Simulation summary

Formula & System & Functional & Remark & Result \\
\hline
Al(CH3CH(CH2)CH3)2(CH3O) adsorbed on Al-terminated D023-ZrAl3(110) & - & rev-vdW-DF2 & this method missed its lab check; some starts fell apart, so it may be short-lived & adsorbate binding energy (negative = attractive) -2.20 eV; formation energy ΔE$_f$ with respect to solid aluminum and gaseous CH$_4$, H$_2$O and H$_2$ 3.34 eV \\
SiH$_2$Cl$_2$ adsorbed on a fluorinated hexagonal La$_2$O$_3$(0001) surface carrying 15.0 F atoms per nm² & intact molecule, surface coverage 0.83 nm^-2 & RPBE-D3//r2SCAN+rVV10 & not checked against measurements; one of several forms of this termination; the surface is metastable, as it has a lower form & electronic adsorption energy ΔE$_{ads}$, exothermic negative -0.40 eV \\
CO on CO-precovered Mo(321) (precoverage 9.0 nm⁻²) & simulation cell of 1.11 nm² in the surface plane & RPBE//rev-vdW-DF2 & the same calculation in rev-vdW-DF2 missed its lab check on clean surfaces; the surface itself rearranges; the layer rearranges into a lower form than its reference; the search may have missed a lower arrangement of the layer & adsorbate binding energy (negative = attractive) -0.68 eV; ΔΔE_ads vs. clean surface (positive = weaker binding) 0.91 eV \\
AlMe2(OiPr) adsorbed on hydroxylated wurtzite ZnO(0001), with 5.6 bridging OH per nm² & coverage 0.92 per nm², intact & ωB97M-V//r2SCAN+rVV10 & not checked against measurements; the slab has an unscreened polarization field; counts from the monomer, though the vapour can be largely dimers; a bond of the surface opens & electronic adsorption energy ΔE$_{ads}$, exothermic negative -3.01 eV \\
EtOH adsorbed on bare WC(0001), ending in W & intact molecule, surface coverage 1.14 nm^-2 & vdW-DF2 & the same calculation in r2SCAN+rVV10 missed its lab check & electronic adsorption energy ΔE$_{ads}$, exothermic negative -0.74 eV \\
RuO$_4$ on fluorinated TiO$_2$(101) (anatase) carrying 5.2 terminal F and 5.2 bridging F per square nanometre & intact molecule, surface coverage 0.86 nm^-2 & RPBE-D3//r2SCAN+rVV10 & not checked against measurements & electronic adsorption energy ΔE$_{ads}$, exothermic negative -0.33 eV \\
InMe3 adsorbed on amorphous Si3N4 with 4.3 F and 4.3 NH per nm² & intact molecule, surface coverage 0.86 nm^-2 & HSE06-D3//r2SCAN+rVV10 & not checked against measurements; one small patch, and a learned potential made the glass; the surface is metastable, as it has a lower form & electronic adsorption energy ΔE$_{ads}$, exothermic negative -0.90 eV \\
RuCp2 adsorbed on bare amorphous HfO2 & intact molecule, surface coverage 0.84 nm^-2 & RPBE-D3//r2SCAN+rVV10 & not checked against measurements; one small patch, and a learned potential made the glass & electronic adsorption energy ΔE$_{ads}$, exothermic negative -0.89 eV \\
Ru(acac)3 on Ru(10$\bar{1}$5) precovered with 5.9 × 10¹⁴ Si atoms/cm² & 1.69 nm² cell, acac: acetylacetonate & optB88-vdW//rev-vdW-DF2 & the same calculation in rev-vdW-DF2 missed its lab check on clean surfaces & adsorbate binding energy (negative = attractive) -2.00 eV \\
OH adsorbed on the clean GaP(110) surface & intact molecule, surface coverage 0.80 nm^-2 & rev-vdW-DF2//r2SCAN+rVV10 & the same calculation in r2SCAN+rVV10 missed its lab check & electronic adsorption energy ΔE$_{ads}$, exothermic negative -2.59 eV \\
I(ads) on Mo$_3$Si(110) (Si termination, Br precoverage 7.4 nm⁻²) & simulation cell of 1.35 nm² in the surface plane & RPBE//rev-vdW-DF2 & the same calculation in rev-vdW-DF2 missed its lab check on clean surfaces; the layer rearranges into a higher form than its reference, and a lower one may exist & adsorbate binding energy (negative = attractive) -0.50 eV; ΔΔE_ads vs. clean surface (positive = weaker binding) 1.53 eV \\
Ti(C$_6$H$_6$)$_2$/C54-TiSi$_2$(111) (Si termination, Cl precoverage 8.8 nm⁻²) & simulation cell of 1.82 nm² in the surface plane & RPBE//rev-vdW-DF2 & the same calculation in rev-vdW-DF2 missed its lab check on clean surfaces; the surface itself rearranges; an adsorbed state may be short-lived; the layer has a lower arrangement that the search missed; may include a further rebuilding of the surface & adsorbate binding energy (negative = attractive) -0.13 eV \\